First-principles data

RPBE gives an individual B atom on the (100) surface of Rh (remark: not checked against measurements) an E_ads (vs. isolated atom, negative = bound) of -7.110 eV.